Computed values

[HISS] AuPtRhSc [Pmmm]: polycrystalline shear wave velocity = 2.469 km/s, elastic Debye temperature θ_D = 327.0 K
[rigid-ion Morse (force field)] SrCaSc4O8 [F-43m]: polycrystalline shear wave velocity = 3.126 km/s, elastic Debye temperature θ_D = 436.4 K
[PBEsol] Pb₂Zn₂SeS₃ [Pm]: polycrystalline shear wave velocity = 1.596 km/s, elastic Debye temperature θ_D = 185.2 K
[PBEsol] Zn₅CdSTe₅ [Cm]: polycrystalline shear wave velocity = 1.977 km/s, elastic Debye temperature θ_D = 218.8 K
[PBEsol] Na2LiZr3Rh3Sn3 [Imm2]: polycrystalline shear wave velocity = 2.835 km/s, elastic Debye temperature θ_D = 363.9 K
[HISS] K2NaLiCu4Se4 [C2/m]: polycrystalline shear wave velocity = 2.256 km/s, elastic Debye temperature θ_D = 269.4 K
[PET-OMat-S (machine-learned potential)] Ru₃CuNi₂Pt₂ [Fmmm]: polycrystalline shear wave velocity = 2.785 km/s, elastic Debye temperature θ_D = 390.5 K
[PBEsol] Cd₃CaF₈ [Pm3̄m]: polycrystalline shear wave velocity = 2.461 km/s, elastic Debye temperature θ_D = 349.0 K
[MACE-MPA-0 (machine-learned potential)] GaAl3P3Sb [Amm2]: polycrystalline shear wave velocity = 3.354 km/s, elastic Debye temperature θ_D = 393.5 K
[PBEsol] MnCuScGe₂ [I4̄m2]: polycrystalline shear wave velocity = 2.624 km/s, elastic Debye temperature θ_D = 350.8 K
[PBEsol] BeZn3S2Se2 [Cmm2]: polycrystalline shear wave velocity = 2.816 km/s, elastic Debye temperature θ_D = 348.6 K
[HISS] Ca₄SiGeO₈ [F222]: polycrystalline shear wave velocity = 3.803 km/s, elastic Debye temperature θ_D = 531.7 K
[r2SCAN] Pb3ZnSeTe3 [Cm]: polycrystalline shear wave velocity = 1.312 km/s, elastic Debye temperature θ_D = 135.2 K
[PBEsol] HgZn4S4Se [Imm2]: polycrystalline shear wave velocity = 2.313 km/s, elastic Debye temperature θ_D = 280.0 K
[PET-OMAD-S (machine-learned potential)] Sc4Sb3As [Pm-3m]: polycrystalline shear wave velocity = 2.650 km/s, elastic Debye temperature θ_D = 307.4 K
[PET-OMAD-S (machine-learned potential)] AlIn2As3 [P6322]: polycrystalline shear wave velocity = 1.575 km/s, elastic Debye temperature θ_D = 190.7 K
[HSE06] Na₂SrSiS₃Se [Cm]: polycrystalline shear wave velocity = 2.446 km/s, elastic Debye temperature θ_D = 281.3 K
[PET-OMat-S (machine-learned potential)] Au₂CaSrP₂ [Imm2]: polycrystalline shear wave velocity = 2.127 km/s, elastic Debye temperature θ_D = 250.3 K
[PBEsol] YInSc₂N₄ [P2/m]: polycrystalline shear wave velocity = 4.608 km/s, elastic Debye temperature θ_D = 658.4 K
[B3LYP] BaSr3AsSe2I [Pm]: polycrystalline shear wave velocity = 2.172 km/s, elastic Debye temperature θ_D = 217.3 K
[PBEsol] Al₂Cs₂As₂S [C2/m]: polycrystalline shear wave velocity = 2.124 km/s, elastic Debye temperature θ_D = 228.6 K
[PBEsol] Mn₂SiMoC₄ [P3m1]: polycrystalline shear wave velocity = 3.285 km/s, elastic Debye temperature θ_D = 499.2 K
[LDA] Ru₄CaSrP₄ [Cmmm]: polycrystalline shear wave velocity = 3.499 km/s, elastic Debye temperature θ_D = 455.5 K
[PBEsol] CaSr₃S₃O [P4/mmm]: polycrystalline shear wave velocity = 3.288 km/s, elastic Debye temperature θ_D = 377.4 K